Calculated properties

rhombohedral Mn<sub>3</sub>WO<sub>6</sub> in R-3 by harmonic phonons in HSE06 (as a correction to r²SCAN's, with PBEsol+U's Born charges) => rms vibrational amplitude of oxygen along a single axis at 298 K with the HSE06 hybrid functional 0.094 angstrom, phonon band centre ω<sub>av</sub> of O at the HSE06 level 415 1/cm
monoclinic LuMoO<sub>4</sub> in C2/c by harmonic phonons in HSE06 (with PBEsol+U's Born charges) => rms vibrational amplitude of oxygen along a single axis at 298 K with the HSE06 hybrid functional 0.077 angstrom, phonon band centre ω<sub>av</sub> of O at the HSE06 level 451 1/cm
AlSiO3 in P-31m by harmonic phonons in HSE06 (as a correction to r²SCAN's) => rms vibrational amplitude of oxygen along a single axis at 298 K with the HSE06 hybrid functional 0.064 angstrom, phonon band centre ω<sub>av</sub> of O at the HSE06 level 545 1/cm
monoclinic KNdMnWO<sub>6</sub> in P2<sub>1</sub> by harmonic phonons in HSE06 (as a correction to r²SCAN's, with PBEsol+U's Born charges) => rms vibrational amplitude of oxygen along a single axis at 298 K with the HSE06 hybrid functional 0.087 angstrom, phonon band centre ω<sub>av</sub> of O at the HSE06 level 425 1/cm
orthorhombic Gd<sub>5</sub>Y<sub>3</sub>O<sub>12</sub> in I2<sub>1</sub>2<sub>1</sub>2<sub>1</sub> by harmonic phonons in HSE06 (as a correction to r²SCAN's, with PBEsol's Born charges) => rms vibrational amplitude of oxygen along a single axis at 298 K with the HSE06 hybrid functional 0.076 angstrom, phonon band centre ω<sub>av</sub> of O at the HSE06 level 392 1/cm
orthorhombic CrVO<sub>4</sub> in Cmcm by harmonic phonons in HSE06 (as a correction to r²SCAN's, with PBEsol+U's Born charges) => rms vibrational amplitude of oxygen along a single axis at 298 K with the HSE06 hybrid functional 0.078 angstrom, phonon band centre ω<sub>av</sub> of O at the HSE06 level 477 1/cm
corundum-type Mg<sub>4</sub>Ta<sub>2</sub>O<sub>9</sub> in P-3c1 by harmonic phonons in HSE06 (as a correction to r²SCAN's) => rms vibrational amplitude of oxygen along a single axis at 298 K with the HSE06 hybrid functional 0.071 angstrom, phonon band centre ω<sub>av</sub> of O at the HSE06 level 470 1/cm
hexagonal YGaO<sub>3</sub> in P6<sub>3</sub>cm by harmonic phonons in HSE06 (as a correction to r²SCAN's) => rms vibrational amplitude of oxygen along a single axis at 298 K with the HSE06 hybrid functional 0.071 angstrom, phonon band centre ω<sub>av</sub> of O at the HSE06 level 439 1/cm